PBEsol run on MgY2HfO6 (R3) finished: C44 = 68.96 GPa, Poisson's ratio (Voigt–Reuss–Hill average) = 0.281, longitudinal wave velocity of the polycrystalline aggregate = 6.027 km/s, polycrystalline shear wave velocity = 3.324 km/s, elastic Debye temperature θD = 474.3 K
PET-OMat-S (machine-learned potential) run on TaNbMo4 (P-3m1) finished: C44 = 99.30 GPa, Poisson's ratio (Voigt–Reuss–Hill average) = 0.335, longitudinal wave velocity of the polycrystalline aggregate = 5.564 km/s, polycrystalline shear wave velocity = 2.769 km/s, elastic Debye temperature θD = 363.2 K
PBEsol run on CGeSi4 (P3m1) finished: C44 = 57.95 GPa, Poisson's ratio (Voigt–Reuss–Hill average) = 0.259, Vickers hardness predicted by an empirical model = 8.680 GPa, longitudinal wave velocity of the polycrystalline aggregate = 7.442 km/s, polycrystalline shear wave velocity = 4.247 km/s, elastic Debye temperature θD = 545.3 K
PBEsol run on CsKTl2Pb2 (P4mm) finished: C44 = 4.17 GPa, Poisson's ratio (Voigt–Reuss–Hill average) = 0.306, longitudinal wave velocity of the polycrystalline aggregate = 1.767 km/s, polycrystalline shear wave velocity = 0.935 km/s, elastic Debye temperature θD = 92.31 K
r2SCAN run on tetragonal SiS2 finished: C44 = 36.88 GPa, Poisson's ratio (Voigt–Reuss–Hill average) = 0.207, longitudinal wave velocity of the polycrystalline aggregate = 5.114 km/s, polycrystalline shear wave velocity = 3.108 km/s, elastic Debye temperature θD = 363.4 K
PBEsol run on CuInSn (F-43m) finished: C44 = 22.16 GPa, Drude plasma energy ħω_p averaged over directions = 7.846 eV, ρ0λ averaged over transport directions = 9.584 10⁻¹⁶ Ω m², Poisson's ratio (Voigt–Reuss–Hill average) = 0.345, longitudinal wave velocity of the polycrystalline aggregate = 3.687 km/s, polycrystalline shear wave velocity = 1.792 km/s
PET-OMAD-S (machine-learned potential) run on SrLaAl2Si2 (P-3m1) finished: C44 = 46.24 GPa, Poisson's ratio (Voigt–Reuss–Hill average) = 0.236, longitudinal wave velocity of the polycrystalline aggregate = 5.309 km/s, polycrystalline shear wave velocity = 3.119 km/s, elastic Debye temperature θD = 360.9 K
r2SCAN run on MgZrCuAg (F-43m) finished: C44 = 57.11 GPa, Poisson's ratio (Voigt–Reuss–Hill average) = 0.324, longitudinal wave velocity of the polycrystalline aggregate = 4.840 km/s, polycrystalline shear wave velocity = 2.470 km/s, elastic Debye temperature θD = 317.2 K
PET-MAD-S 1.6 (machine-learned potential) run on In3PSb2 (P3m1) finished: C44 = 19.60 GPa, Poisson's ratio (Voigt–Reuss–Hill average) = 0.301, Vickers hardness predicted by an empirical model = 3.338 GPa, longitudinal wave velocity of the polycrystalline aggregate = 3.794 km/s, polycrystalline shear wave velocity = 2.023 km/s, elastic Debye temperature θD = 212.6 K
PET-OMat-S (machine-learned potential) run on La2PtZnN (P4/mmm) finished: C44 = 39.60 GPa, Poisson's ratio (Voigt–Reuss–Hill average) = 0.306, longitudinal wave velocity of the polycrystalline aggregate = 4.022 km/s, polycrystalline shear wave velocity = 2.128 km/s, elastic Debye temperature θD = 256.8 K
MACE-MPA-0 (machine-learned potential) run on Nb2Ni (I4/mcm) finished: C44 = 56.98 GPa, frequency of the highest optical mode at Γ in the computed cell = 251.8 cm⁻¹, Poisson's ratio (Voigt–Reuss–Hill average) = 0.386, longitudinal wave velocity of the polycrystalline aggregate = 5.534 km/s, polycrystalline shear wave velocity = 2.384 km/s, elastic Debye temperature θD = 318.2 K
PET-OMAD-S (machine-learned potential) run on Na2Li2BaP2 (R-3m) finished: C44 = 24.29 GPa, Poisson's ratio (Voigt–Reuss–Hill average) = 0.200, longitudinal wave velocity of the polycrystalline aggregate = 4.938 km/s, polycrystalline shear wave velocity = 3.023 km/s, elastic Debye temperature θD = 354.9 K
MACE-MPA-0 (machine-learned potential) run on Ba2TiCuN (P4/mmm) finished: C44 = 21.49 GPa, Poisson's ratio (Voigt–Reuss–Hill average) = 0.271, longitudinal wave velocity of the polycrystalline aggregate = 3.761 km/s, polycrystalline shear wave velocity = 2.107 km/s, elastic Debye temperature θD = 230.7 K
PET-OMAD-S (machine-learned potential) run on ZnInGaS4 (I-4) finished: C44 = 32.02 GPa, Poisson's ratio (Voigt–Reuss–Hill average) = 0.258, longitudinal wave velocity of the polycrystalline aggregate = 4.227 km/s, polycrystalline shear wave velocity = 2.413 km/s, elastic Debye temperature θD = 285.6 K
SevenNet-0 (machine-learned potential) run on Au2InO4 (I4_1/a) (remark: doubtful: the cell is unstable against strain in DFT) finished: C44 = 34.15 GPa, Poisson's ratio (Voigt–Reuss–Hill average) = 0.349, longitudinal wave velocity of the polycrystalline aggregate = 4.127 km/s, polycrystalline shear wave velocity = 1.990 km/s, elastic Debye temperature θD = 285.2 K
MACE-MPA-0+D3(BJ) (machine-learned potential) run on YSbOS2 (P4/nmm) finished: C44 = 13.67 GPa, Poisson's ratio (Voigt–Reuss–Hill average) = 0.300
MACE-MPA-0 (machine-learned potential) run on Cd2Zn2S3Te (P3m1) finished: C44 = 10.78 GPa, Poisson's ratio (Voigt–Reuss–Hill average) = 0.364, longitudinal wave velocity of the polycrystalline aggregate = 3.656 km/s, polycrystalline shear wave velocity = 1.691 km/s, elastic Debye temperature θD = 193.1 K
SevenNet-l3i5+D3(BJ) (machine-learned potential) run on Cd6HgSe3Te4 (R3m) finished: C44 = 9.88 GPa, Poisson's ratio (Voigt–Reuss–Hill average) = 0.375, longitudinal wave velocity of the polycrystalline aggregate = 3.069 km/s, polycrystalline shear wave velocity = 1.372 km/s, elastic Debye temperature θD = 144.9 K
MACE-MPA-0 (machine-learned potential) run on NaBeAs (P-6m2) finished: C44 = 15.42 GPa, Poisson's ratio (Voigt–Reuss–Hill average) = 0.223
PBEsol run on RuNi7 (Fm-3m) finished: C44 = 149.1 GPa, highest spin moment of any atom = 0.790 Bohr magnetons, Poisson's ratio (Voigt–Reuss–Hill average) = 0.303, longitudinal wave velocity of the polycrystalline aggregate = 6.244 km/s, polycrystalline shear wave velocity = 3.318 km/s, elastic Debye temperature θD = 498.9 K
PET-MAD-S 1.6 (machine-learned potential) run on TiNbSnC (P6_3mc) finished: C44 = 83.97 GPa, Poisson's ratio (Voigt–Reuss–Hill average) = 0.255, longitudinal wave velocity of the polycrystalline aggregate = 5.530 km/s, polycrystalline shear wave velocity = 3.172 km/s, elastic Debye temperature θD = 421.7 K
SevenNet-l3i5 (machine-learned potential) run on Sc4InSnC2 (P-6m2) finished: C44 = 50.51 GPa, Poisson's ratio (Voigt–Reuss–Hill average) = 0.268, longitudinal wave velocity of the polycrystalline aggregate = 5.579 km/s, polycrystalline shear wave velocity = 3.141 km/s, elastic Debye temperature θD = 392.4 K
PBEsol run on In3Ga5Sb8 (P3m1) finished: C44 = 20.15 GPa, Poisson's ratio (Voigt–Reuss–Hill average) = 0.280, Vickers hardness predicted by an empirical model = 3.667 GPa, longitudinal wave velocity of the polycrystalline aggregate = 3.760 km/s, polycrystalline shear wave velocity = 2.079 km/s, elastic Debye temperature θD = 220.0 K
MACE-MPA-0 (machine-learned potential) run on HgMg4S2Te3 (R3m) finished: C44 = 12.94 GPa, Poisson's ratio (Voigt–Reuss–Hill average) = 0.342, longitudinal wave velocity of the polycrystalline aggregate = 3.870 km/s, polycrystalline shear wave velocity = 1.897 km/s, elastic Debye temperature θD = 203.1 K